Calculated properties

Y3Os (Pnma)
functional: r²SCAN
density: 7.06 g/cm³
energy above competing phases: -20 meV/atom
cohesive energy: 5.36 eV/atom
states at Fermi level: 0.70 per eV per atom

HfIrGe (Pnma, no. 62)
functional: r²SCAN
density: 14.94 g/cm³
energy above competing phases: -79 meV/atom
cohesive energy: 6.68 eV/atom
states at Fermi level: 0.58 per eV per atom

CaBiO2Br (P21/m, no. 11)
functional: r2SCAN+rVV10
density: 5.80 g/cm³
cohesive energy: 4.55 eV/atom

PbIBr (Pnma, no. 62)
functional: r2SCAN+rVV10
density: 7.00 g/cm³
energy above competing phases: 6 meV/atom
cohesive energy: 2.90 eV/atom

MgAs2O4 (P21/c)
functional: r²SCAN
density: 3.83 g/cm³
energy above competing phases: 40 meV/atom
cohesive energy: 4.47 eV/atom

RbPt2Be2 (I4/mmm, no. 139)
functional: r²SCAN
density: 8.43 g/cm³
energy above competing phases: 390 meV/atom
cohesive energy: 4.16 eV/atom
states at Fermi level: 0.41 per eV per atom

Bi3TeS2 (P-3m1, no. 164)
functional: r2SCAN+rVV10
density: 7.54 g/cm³
energy above competing phases: 36 meV/atom
cohesive energy: 3.01 eV/atom
states at Fermi level: 0.04 per eV per atom

chalcopyrite CdSnP2 (I-42d, no. 122)
functional: DFT-LDA
density: 4.99 g/cm³
observed: density = 4.853 g/cm³ (chalcopyrite, X-ray)

PbZr(AsO4)2 (C2/m, no. 12)
functional: r²SCAN
density: 5.25 g/cm³
energy above competing phases: 12 meV/atom
cohesive energy: 5.06 eV/atom

Y(CO3)F (P-6m2, no. 187)
functional: r²SCAN
density: 3.11 g/cm³
cohesive energy: 6.36 eV/atom

CaNiSi2 (Cmcm)
functional: r2SCAN+rVV10
density: 3.89 g/cm³
energy above competing phases: -11 meV/atom
cohesive energy: 4.81 eV/atom
states at Fermi level: 0.39 per eV per atom

Cs2S (Pnma)
functional: r2SCAN+rVV10
density: 4.23 g/cm³
energy above competing phases: -170 meV/atom
cohesive energy: 2.82 eV/atom
observed: density = 4.19 g/cm³ (direct density measurement), cohesive energy = 188.6 kcal/mol (experimental atomization energy per formula unit)

La3InAl2H18 (P-3, no. 147)
functional: r2SCANh
density: 4.21 g/cm³

Rb2Zn3GaP4 (C222, no. 21)
functional: r²SCAN
density: 4.09 g/cm³
energy above competing phases: 51 meV/atom
cohesive energy: 2.68 eV/atom
states at Fermi level: 0.27 per eV per atom

MgAg6In (Fm-3m, no. 225)
functional: r²SCAN
density: 9.11 g/cm³
energy above competing phases: 9 meV/atom
cohesive energy: 2.75 eV/atom
states at Fermi level: 0.29 per eV per atom

SrBr2 (Pnnm, no. 58)
functional: r2SCAN+rVV10
density: 3.70 g/cm³
cohesive energy: 4.01 eV/atom
observed: SrBr2 (P4/n): cohesive energy = 3.83 eV per atom (heats of formation); SrBr2 (tetragonal, P4/n): density = 4.216 g/cm³ (298 K)

Th2BeAlSi2 (P-6m2)
functional: r²SCAN
density: 7.51 g/cm³
energy above competing phases: 43 meV/atom
cohesive energy: 5.37 eV/atom
states at Fermi level: 0.75 per eV per atom

InO(OH) (Cmc21)
functional: r²SCAN
density: 5.46 g/cm³
energy above competing phases: 20 meV/atom
cohesive energy: 4.16 eV/atom
observed: InO(OH) (Pmn21): density = 6.25 g/cm³ (X-ray density)

BaO (P4/nmm)
functional: r²SCAN
density: 6.21 g/cm³
energy above competing phases: 110 meV/atom
cohesive energy: 5.09 eV/atom
observed: BaO (Fm-3m): cohesive energy = 983 kJ/mol (298 K, standard enthalpy of atomisation); BaO (cubic, Fm-3m): density = 5.992 g/cm³ (single crystal, 298 K)

CaLu2C6 (I4/mmm)
functional: r²SCAN
density: 6.34 g/cm³
cohesive energy: 6.50 eV/atom
states at Fermi level: 0.20 per eV per atom

KNaSO4 (P3, no. 143)
functional: r²SCAN
density: 2.71 g/cm³
energy above competing phases: 8 meV/atom
cohesive energy: 4.32 eV/atom

AgNO2 (Imm2, no. 44)
functional: r2SCAN+rVV10
density: 4.99 g/cm³
cohesive energy: 3.60 eV/atom
observed: density = 4.453 g/cm³

LiZnAl2 (P4/mmm, no. 123)
functional: GGA-PBEsol
density: 3.45 g/cm³
states at Fermi level: 0.29 per eV per atom

Ag2PtBr6 (C2/m, no. 12)
functional: r2SCAN+rVV10
density: 6.23 g/cm³
cohesive energy: 2.75 eV/atom